Calculated properties

With CCSD(T)//ωB97X-D3(BJ), we obtain for the homogeneous gas-phase protolytic reaction between Al(CH3)2(NH2) and NH3 producing Al(CH3)(NH2)2 and CH4 (remark: the same calculation in ωB97M-V missed its lab check on activation energies) an activation enthalpy ΔH‡ at 298 K for the singlet pathway from isolated reactants of 41.4 kJ mol⁻¹.

Calculations on the gas-phase protolysis AlFI2 + HI → AlI3 + HF with ωB97M-V//ωB97X-D3(BJ) (remark: this method missed its lab check on activation energies; the saddle lies below the separated products) yield an activation enthalpy ΔH‡ at 298 K for the singlet pathway from isolated reactants of 5.4 kJ mol⁻¹.